Computed values

At the SevenNet-0 (machine-learned potential) level, CuInSeS (space group P-4) (2 + 2 superlattice) shows a mean atomic volume of 23.5 A^3/atom.
According to HISS, orthorhombic Ga2InAuLa (space group Imm2, orthorhombic) has a mean atomic volume of 22.0 A^3/atom.